Calculated properties

[SevenNet-0 (machine-learned potential)] orthorhombic BaPbSn2O6 [Pmm2], -1% (100) biaxial strain: E_strain = 2.450 meV/atom, ⟨σ∥⟩ (tension positive) = -2.763 GPa
[DFT (PBE)] L12 Fe3Al: net magnetic moment μ = 1.73 μ_B/atom; vs expt.: Fe3Al (Fm-3m): saturation moment per atom = 1.3 μB
[DFT (PBEsol)] monoclinic Al4SbPAs2 [Pm] (remark: without LO-TO splitting): highest-frequency Γ mode without LO–TO splitting = 402 cm-1
[DFT (PBE)] orthorhombic RuNbO4 [Cmmm], +1% (001) biaxial strain: volume per atom = 11.5 A^3/atom
[MACE-MPA-0 (machine-learned potential)] Nb4Te3SSe4, sheet, uniaxial strain of +3.2% parallel to the shortest primitive vector, no Poisson relaxation: E_strain = 1.321 meV/atom, σ2D (uniaxial, tensile positive) = 0.864 N/m
[DFT (PBEsol)] In8Te2Se5S, sheet: CBM effective mass = 0.17 m_0
[DFT (PBEsol)] trigonal InScAlN3 [P3m1]: formation enthalpy = -1.01 eV/atom
[DFT (r2SCAN)] orthorhombic Pb2SnTiO6 [Pmm2], +6.75% [100]/[010] shear strain (remark: doubtful): hole effective mass mh* harmonically averaged over directions = 0.688 m_0
[HSEsol] CrMoO6 [P21/m]: calculated energy gap = 2.69 eV
[HSE06@PBE] orthorhombic Ga3Al3P5As [Pmm2], uniaxial strain ∥ [100]: -1%: calculated energy gap = 2.04 eV
[DFT (LDA)] rhombohedral Mg2AuCu3 [R-3m], +1.5% (0001) biaxial strain: DOS near EF (about ±0.2 eV) = 0.420 states/eV per atom
[DFT (LDA)] SiO2 [Cc]: calculated energy gap = 5.43 eV; vs expt.: SiO2 (amorphous): band gap = 8.9 eV (approximate)